## Ba$_2$YSbO$_6$ in R$\bar{3}$
DFT (r2SCAN) results
V/N: 15 Å³/atom

## MoNi$_2$ in Fd$\bar{3}$m
vdW-DF results
compression modulus: 204 GPa

## TlHIBr in Ima2
DFT (r2SCAN) results
⟨d$_{NN}$⟩ for I: 2.089 Å

## Cd$_4$Zn$_2$SSe$_5$ in P3m1
DFT (PBEsol) results
remark: doubtful
direction-averaged optical dielectric constant: 7.475
directionally averaged lattice thermal conductivity κ$_L$ at 300 K: 4.276 W/mK
basal-plane (⊥ c) lattice thermal conductivity at T = 300 K: 4.722 W/mK
c-axis phonon thermal conductivity κ$_{ph}$ at T = 300 K: 3.385 W/mK
orientation-averaged phonon thermal conductivity at 300 K for isotopically pure material: 4.378 W/mK
long-wavelength index of refraction (isotropic average): 2.734

## Cs3RbPd2TeSe3 in P1
vdW-DF3-opt2 results
hole effective mass m$_h$* harmonically averaged over directions: 1.153 m0
ΔH$_{mix}$ relative to Cs$_3$RbPd$_2$Te$_4$ (C2) and Cs$_3$RbPd$_2$Se$_4$ (C2): 9.067 meV atom⁻¹

## La$_3$N$_2$ in R$\bar{3}$m
HSE06+D3(BJ) results
formation energy from the elements: -1.2 eV per atom

## Sc3GaN4 in Cmmm, -1% biaxial strain in the (010) plane
PBEsol on HSE06 bands + spin-orbit coupling results
isotropically averaged electron mobility μ$_e$ at 300 K: 359.2 cm2/V·s
electron mobility μ$_n$ (avg. in strained plane, T = 300 K): 500.2 cm2/V·s
electron drift mobility at 300 K, perpendicular to the strain plane: 77.10 cm2/V·s
p-type carrier mobility at 300 K (orientational average): 178.7 cm2/V·s
mean μ$_p$ within the strained plane at T = 300 K: 225.4 cm2/V·s
out-of-plane hole mobility at 300 K (normal to the strain plane): 85.09 cm2/V·s

## Cd$_2$HgSTe$_2$ in Cm
DFT (r2SCAN) results
effective mass of electrons: 0.06 m0

## PbO in I4/m
hybrid DFT (HSE06) results
calculated E$_{gap}$: 2.3 eV
experiment: PbO (α-PbO litharge, tetragonal, P4/nmm): band gap = 1.92 eV

## Pb$_2$H$_2$O$_2$ClBr in P3m1
SCAN0 results
V/N: 19 Å³/atom

## LuCoC$_2$ in Amm2, applied [001]–[010] shear of +1.5%
DFT (r2SCAN) results
mean NN distance: 1.800 Å
shortest center-to-vertex distance in the C coordination polyhedron: 1.376 Å
maximum first-shell bond length around carbon: 1.376 Å

## Hg3MgZn3Se7 in P1
DFT (PBEsol) results
hole effective mass m$_h$* harmonically averaged over directions: 0.106 m0
isotropic shear modulus μ (Hill approximation): 19.34 GPa
Young's modulus (Voigt–Reuss–Hill average): 52.01 GPa
frequency of the highest optical mode at Γ in the computed cell: 283.7 cm⁻¹
ΔH$_{mix}$ relative to Hg$_3$Zn$_4$Se$_7$ (R3) and Hg$_3$Mg$_4$Se$_7$ (R3): 1.778 meV atom⁻¹
Poisson's ratio (Hill): 0.344